Simulation summary

## MgSn₂O₃ [Pnma], substitutional cerium impurity at the tin site, Wyckoff position 4c at (0.36, 0.25, 0.83), growth conditions giving the defect its lowest formation energy
r2SCAN with HSE06 band edges results
formation energy with Fermi level in mid gap: 2.06 eV

## Cu₂HgSiTe₃Se [Cm], substitutional fluorine impurity at the selenium site
DFT-HSE06 results
transition level above valence band (+1/0): 0.70 eV
transition level below conduction band (+1/0): 0.00 eV

## Tl₂Cu₂Hf₃Se₈(001) [C2/m], Se termination above Hf and Se, from the bulk band edges
DFT-HSE06 results
ionization energy: 5.7 eV

## K₂Pt(OH)₆ [P-3]
r2SCAN+rVV10 results
layer electron affinity: 1.41 eV
layer thickness between outermost nuclei: 3.76 Å
layer strain when freed: -0.6 %
layer spacing in the crystal: 4.53 Å
shortest contact between layers: 1.86 Å

## Gd3YO6 [R-3], (10-11) surface, ending in half a plane of Gd over O and O, from the bulk band edges
DFT-HSE06 results
ionization energy: 5.8 eV

## Pb₅ZrTi₄O₁₅ [Cmm2], vacancy on the oxygen sublattice, 2b position, fractional coordinates 0, 0.5, 0.89
DD-RSH-CAM results
remark: further charges may be stable
transition level above valence band (+2/+1): 2.94 eV
transition level below conduction band (+2/+1): 0.98 eV
transition level above valence band (+1/0): 3.19 eV
transition level below conduction band (+1/0): 0.73 eV

## 2H-WSe2 [P63/mmc], Se on W's site
r2SCAN+rVV10 with HSE06 band edges results
transition level above valence band (0/-1): 0.84 eV
transition level below conduction band (0/-1): 0.66 eV
transition level above valence band (-1/-2): 1.46 eV
transition level below conduction band (-1/-2): 0.04 eV

## C₁₄H₁₆N₂O₈Zn(010) [P-1], half a plane of H termination above 2 H and O, from the bulk band edges
DFT-HSE06 results
electron affinity: 3.2 eV

## h-BN, substitutional magnesium impurity at the boron site neighboring a vacancy on the boron sublattice
PBE0 results
remark: Mg_B–v_B(-2) may not be converged; Mg_B–v_B(-3) may not be converged; Mg_B–v_B can rearrange into a lower defect
transition level above valence band (-2/-3): 5.27 eV

## zircon-type LuVO₄, neutral vacancy on the oxygen sublattice, O-rich conditions
DFT-r2SCAN results
unrelaxed formation energy: 5.94 eV
change of net moment: 0.0 μB

## Cs₁₀PdP₄S₁₆ [P4₂/mmc], V_Cs migration, ion charge: 1, path: the easiest
r2SCAN+rVV10 on a learned potential's paths results
migration barrier: 0.62 eV

## m-HfO₂, substitutional magnesium impurity at the hafnium site neighboring a substitutional silicon impurity at the hafnium site
DFT-r2SCAN results
remark: the host may rearrange around Mg_Hf–Si_Hf(+1); a lower state of Mg_Hf–Si_Hf(+1) may be missing
binding energy (positive if they attract) (Mg_Hf(0) + Si_Hf(+1) → Mg_Hf–Si_Hf(+1)): 1.20 eV

## Gd₃NbO₇ [Cmcm]
DFT-r2SCAN results
volume: 14 Å³/atom

## CaYCu4Si4 [P4/mmm], (103) surface, ending in 2 Cu over 2 Si
DFT-r2SCAN results
tensile surface stress averaged over directions: -0.5 N/m

## VS2 [P63/mmc]
DFT-HSE06 results
calculated layer band gap: 0.91 eV

## CuHPO₄(10-11) [R-3], Cu termination above HO₄, from the bulk band edges
DFT-HSE06 results
ionization energy: 8.8 eV